Calculated properties

Crystal & Symmetry & experiment & Functional & Result \\
\hline
MoSe4Te4W3 & No. 156 & - & HSE06 & calculated smallest direct band-gap energy Eg,dir 0.90 eV; calculated SOC-corrected band gap 0.59 eV; calculated SOC-corrected minimum direct gap 0.59 eV \\
Ce3CmZr4O14 & No. 166 & - & HSE06 & calculated smallest direct band-gap energy Eg,dir 3.08 eV \\
LiO3U & No. 161 & - & HSE06 & calculated smallest direct band-gap energy Eg,dir 3.72 eV \\
C13H14N4OS & No. 4 & - & HSE06 & calculated smallest direct band-gap energy Eg,dir 3.85 eV; calculated SOC-corrected band gap 3.81 eV \\
C13H12ClNO & No. 4 & - & HSE06 & calculated smallest direct band-gap energy Eg,dir 2.86 eV; calculated SOC-corrected band gap 2.77 eV \\
LaCuOS & P4/nmm & band gap 3.14 eV (tetragonal, direct), optical gap 3.14 eV (tetragonal, direct) & HSE06 & calculated smallest direct band-gap energy Eg,dir 2.89 eV; calculated SOC-corrected band gap 2.89 eV \\
F6NiRb2Zn & No. 225 & - & HSE06 & calculated smallest direct band-gap energy Eg,dir 6.15 eV \\
C13H16N2S & No. 2 & - & HSE06 & calculated smallest direct band-gap energy Eg,dir 4.37 eV; calculated SOC-corrected band gap 4.30 eV \\
Ca3Ge2Sr & No. 26 & - & HSE06 & calculated smallest direct band-gap energy Eg,dir 0.82 eV; calculated SOC-corrected band gap 0.81 eV \\
Ga2P2Sr & No. 166 & - & HSE06 & calculated smallest direct band-gap energy Eg,dir 0.96 eV; calculated SOC-corrected band gap 0.56 eV \\
Ge2SiSn & No. 122 & - & GW (G0W0 from r2SCAN) & calculated smallest direct band-gap energy Eg,dir 1.13 eV; quasiparticle weight at the valence band maximum 0.77; CBM quasiparticle weight Z 0.77; calculated SOC-corrected band gap 0.93 eV; calculated SOC-corrected minimum direct gap 1.04 eV \\
BrKS6 & No. 2 & - & HSE06 & calculated smallest direct band-gap energy Eg,dir 3.45 eV; calculated SOC-corrected band gap 3.20 eV \\
C9H9N3O2S2 & P-1 & - & r2SCAN+rVV10 & calculated smallest direct band-gap energy Eg,dir 3.53 eV \\
P4SiSr3 & No. 62 & - & HSE06 & calculated smallest direct band-gap energy Eg,dir 1.97 eV; calculated SOC-corrected band gap 1.95 eV \\
Cu2F7Rb3 & No. 139 & - & r2SCAN+U & calculated smallest direct band-gap energy Eg,dir 1.92 eV \\
C12H19N5O2 & P-1 & - & HSE06 & calculated smallest direct band-gap energy Eg,dir 3.56 eV; calculated SOC-corrected band gap 3.53 eV \\
manganese molybdate & No. 63 & - & HSE06 & calculated smallest direct band-gap energy Eg,dir 3.82 eV \\
O6RaSr5 & No. 12 & - & r2SCAN & calculated smallest direct band-gap energy Eg,dir 3.35 eV; calculated SOC-corrected band gap 3.24 eV \\
F6GaSc & No. 225 & - & HSE06 & calculated smallest direct band-gap energy Eg,dir 9.28 eV; calculated SOC-corrected band gap 9.27 eV \\
B2BaMgO5 & No. 5 & - & HSE06 & calculated smallest direct band-gap energy Eg,dir 6.52 eV; calculated SOC-corrected band gap 6.16 eV \\
AuBi2O8Pu & No. 2 & - & HSE06 & calculated smallest direct band-gap energy Eg,dir 2.30 eV \\
Bi4O11V2 & No. 2 & - & HSE06 & calculated smallest direct band-gap energy Eg,dir 3.30 eV; calculated SOC-corrected band gap 3.17 eV; calculated SOC-corrected minimum direct gap 3.17 eV \\
MnHC2O3 & P21/c & - & HSE06 & calculated smallest direct band-gap energy Eg,dir 2.87 eV \\
C9H19B10N & No. 2 & - & HSE06 & calculated smallest direct band-gap energy Eg,dir 5.19 eV; calculated SOC-corrected band gap 5.11 eV \\